Simulation summary

Sr₂Au₄ZnGaIn₂ in C222
functional: r2SCAN meta-GGA
lowest q = 0 optical phonon frequency ν_opt (minus sign if imaginary): 31.45 cm-1

ZrIr2Zn in P4/mmm, +1.5% biaxial strain in the (110) plane, other dimensions held
functional: vdW-DF3-opt1
D(E) averaged from about 0.2 eV below to about 0.2 eV above EF: 0.238 states/eV per atom
Fermi-surface average of vF: 5.704 10⁵ m/s
strain energy: 10.72 meV per atom
mean in-plane stress (negative in compression): 7.318 GPa

Ni₃InSn₂ in P6/mmm, -1.5% (0001) biaxial strain
functional: HSE06 hybrid DFT
remark: without LO-TO splitting
top zone-centre optical mode: 271 cm-1

HfNbAsP in P6̄m2, at the lattice parameters of HfZrAsP
functional: DFT (PBEsol)
calculated bandgap energy: 0.00 eV

Sr₆SeTe₅ in C2/m
functional: r2SCAN meta-GGA
remark: doubtful
electron effective mass: 0.36 m_e

TaGa in Cmcm
functional: HSE06 hybrid DFT
lowest q = 0 optical phonon frequency ν_opt (minus sign if imaginary): 74.16 cm-1

AuGa5Te8 in P-42m
functional: DFT (PBEsol)
calculated min. direct gap: 0.239 eV

BaScAu₂Ga₂ in P3̄m1
functional: PET-OMAD-S (machine-learned potential)
modulus of rigidity (Hill average): 30.33 GPa
VRH-averaged elastic modulus E: 79.15 GPa
single-crystal elastic constant C11: 144.7 GPa
single-crystal elastic constant C12: 62.38 GPa
single-crystal elastic constant C13: 31.88 GPa
single-crystal elastic constant C33: 92.62 GPa

MgTiPtPd in F4̄3m
functional: r2SCAN meta-GGA
calculated bandgap energy: 0.00 eV

In2AlGaS4 in Cm, +0.5% biaxial strain in the (010) plane
functional: DFT (PBEsol)
strain energy: 0.288 meV per atom
mean in-plane stress (negative in compression): 0.395 GPa

CsNa₂LaBr₆ in R3
functional: PET-OMat-S (machine-learned potential)
modulus of rigidity (Hill average): 4.70 GPa
VRH-averaged elastic modulus E: 12.40 GPa
single-crystal elastic constant C11: 17.60 GPa
single-crystal elastic constant C12: 9.22 GPa
single-crystal elastic constant C13: 7.56 GPa
single-crystal elastic constant C33: 18.02 GPa

Pt₆CuSb in Fm3̄m
functional: rev-vdW-DF2
remark: doubtful: the average over energy may be far from the value at the Fermi level itself, and can even change the other way
D(E) averaged from about 0.2 eV below to about 0.2 eV above EF: 0.740 states/eV per atom